Calculated properties

With MACE-MPA-0 (machine-learned potential), we obtain for rhombohedral RhCo3Pt (R3m) a ΔH_f of 0.1 eV per atom.